glassy InGaZnO4, In atom (neighbours O at 2.11, 2.12, 2.16, 2.18, 2.30 and 2.41 Å; nearest metal Ga at 3.00 Å; 2.46 Å from the defect) at interstitial H (charge +1; as a hydroxyl; nearest metals Zn at 2.3 Å, Zn at 2.5 Å, In at 2.5 Å, In at 2.6 Å and In at 2.8 Å) | LAK on r2SCAN geometries (remark: such values missed their lab check, which had only other elements; a learned potential made the glass) | ¹¹⁵In C_Q -204 MHz | quadrupolar asymmetry 0.33
amorphous SiO2 with 4.1 OH per nm², Zr atom (in C11H24N3Zr; bonded to 3 N and 5 C, and to O of the surface) of reacted ZrCp(NMe2)3 (turned into C11H24N3Zr (with H from the slab, on O)), coverage 0.69 per nm² | r2SCAN on r2SCAN+rVV10 geometries (remark: one small patch, and a learned potential made the glass; the surface is metastable, as it has a lower form; other products may be lower) | Bader charge on Zr in the ground state 2.35 e | QTAIM charge of Zr in the presence of the core hole, including the hole's charge 2.25 e | change in adsorbate Bader electron population from the ground state to the core-hole state (overestimates electron transfer) 0.12